Crystal, Symmetry, Case, Theory, Remark, "Nonradiative electron capture barrier in the Marcus approximation, charge state +1 before capture [eV]", Marcus activation energy for hole capture by the defect in charge state 0 [eV]
4H-SiC, P63mc, "interstitial Co, net spin 2 μB at charge +1 and 1 μB at charge 0, in a metastable form at charge +1", DD-r2SCAN, "one charge is never the lowest (negative U); such barriers missed their lab check, and real ones can be far lower", 0.97, 0.88